Simulation summary

When GeNiTi (space group P-6m2) is calculated with SevenNet-0 (machine-learned potential), the c44 is 84.89 GPa, the Poisson's ratio (Voigt–Reuss–Hill average) is 0.324, the longitudinal sound velocity vl (polycrystalline) is 6.229 km s⁻¹, the speed of sound (shear waves, polycrystal) is 3.177 km s⁻¹ and the Debye temperature from elastic constants is 444.3 K. We ran PET-OMat-S (machine-learned potential) on CuP₂Sc₆ (space group P-62m) and found that its c44 is 61.41 GPa, its Poisson's ratio (Voigt–Reuss–Hill average) is 0.299, its longitudinal sound velocity vl (polycrystalline) is 5.938 km s⁻¹, its speed of sound (shear waves, polycrystal) is 3.180 km s⁻¹ and its Debye temperature from elastic constants is 395.0 K. When Fe₂LiPSi (space group I4mm) is calculated with SevenNet-l3i5 (machine-learned potential), the c44 is 54.39 GPa, the Poisson's ratio (Voigt–Reuss–Hill average) is 0.334, the longitudinal sound velocity vl (polycrystalline) is 7.225 km s⁻¹, the speed of sound (shear waves, polycrystal) is 3.611 km s⁻¹ and the Debye temperature from elastic constants is 507.6 K. We ran PET-OMAD-S (machine-learned potential) on Ga₂In₂NSb₃ (space group P3m1) and found that its c44 is 18.50 GPa, its Poisson's ratio (Voigt–Reuss–Hill average) is 0.335, its empirical Vickers hardness estimate is 2.999 GPa, its longitudinal sound velocity vl (polycrystalline) is 3.683 km s⁻¹, its speed of sound (shear waves, polycrystal) is 1.835 km s⁻¹ and its Debye temperature from elastic constants is 206.0 K. We ran PET-OMAD-S (machine-learned potential) on PdS (space group P4₂/mmc) and found that its c44 is 13.53 GPa, its highest phonon frequency at q = 0 for the cell used in the calculation is 412.7 cm^-1, its Poisson's ratio (Voigt–Reuss–Hill average) is 0.420, its longitudinal sound velocity vl (polycrystalline) is 4.537 km s⁻¹, its speed of sound (shear waves, polycrystal) is 1.688 km s⁻¹ and its Debye temperature from elastic constants is 216.2 K. We ran PET-OMAD-S (machine-learned potential) on AsGaIn₂Sb₂ (space group P3m1) and found that its c44 is 18.71 GPa, its Poisson's ratio (Voigt–Reuss–Hill average) is 0.294, its empirical Vickers hardness estimate is 3.253 GPa, its longitudinal sound velocity vl (polycrystalline) is 3.622 km s⁻¹, its speed of sound (shear waves, polycrystal) is 1.957 km s⁻¹ and its Debye temperature from elastic constants is 208.4 K. We ran MACE-MPA-0 (machine-learned potential) on Cu₃Nb₄ (space group P6/mmm) and found that its c44 is 51.26 GPa, its Poisson's ratio (Voigt–Reuss–Hill average) is 0.338, its longitudinal sound velocity vl (polycrystalline) is 5.394 km s⁻¹, its speed of sound (shear waves, polycrystal) is 2.669 km s⁻¹ and its Debye temperature from elastic constants is 358.1 K. When Ag₃KRb₂Sb₂ (space group R-3m) is calculated with PET-MAD-S 1.6 (machine-learned potential), the c44 is 7.48 GPa, the highest phonon frequency at q = 0 for the cell used in the calculation is 195.3 cm^-1, the mixing energy relative to K₃Ag₃Sb₂ and Rb₃Ag₃Sb₂ in the R-3m structure is 17.58 meV/atom, the Poisson's ratio (Voigt–Reuss–Hill average) is 0.363, the longitudinal sound velocity vl (polycrystalline) is 2.286 km s⁻¹ and the speed of sound (shear waves, polycrystal) is 1.060 km s⁻¹. We ran PET-OMat-S (machine-learned potential) on KNaGa2Si2 (space group P4mm) and found that its c44 is 11.13 GPa, its Poisson's ratio (Voigt–Reuss–Hill average) is 0.302, its longitudinal sound velocity vl (polycrystalline) is 3.809 km s⁻¹, its speed of sound (shear waves, polycrystal) is 2.027 km s⁻¹ and its Debye temperature from elastic constants is 233.4 K. We ran PET-OMat-S (machine-learned potential) on CsHgNaSe₂ (space group I-4m2) and found that its c44 is 6.01 GPa, its Poisson's ratio (Voigt–Reuss–Hill average) is 0.279, its longitudinal sound velocity vl (polycrystalline) is 2.334 km s⁻¹, its speed of sound (shear waves, polycrystal) is 1.292 km s⁻¹ and its Debye temperature from elastic constants is 134.7 K. When Ta3ZrVN5 (space group P3m1) is calculated with MACE-MPA-0 (machine-learned potential), the c44 is 25.53 GPa, the Poisson's ratio (Voigt–Reuss–Hill average) is 0.368, the longitudinal sound velocity vl (polycrystalline) is 6.086 km s⁻¹, the speed of sound (shear waves, polycrystal) is 2.780 km s⁻¹ and the Debye temperature from elastic constants is 421.8 K. When CaGa₄Pt₃ (space group P4/mmm) is calculated with PET-OMAD-S (machine-learned potential), the c44 is 24.51 GPa, the Poisson's ratio (Voigt–Reuss–Hill average) is 0.425, the longitudinal sound velocity vl (polycrystalline) is 3.550 km s⁻¹, the speed of sound (shear waves, polycrystal) is 1.280 km s⁻¹ and the Debye temperature from elastic constants is 164.5 K.